Simulation summary

[RPBE//rev-vdW-DF2] NH2 adsorbed on Si-terminated hexagonal MoSi2(10-11) (remark: the same calculation in rev-vdW-DF2 missed its lab check): formation energy (reference species: NH₃(g), H₂(g)) = -0.72 eV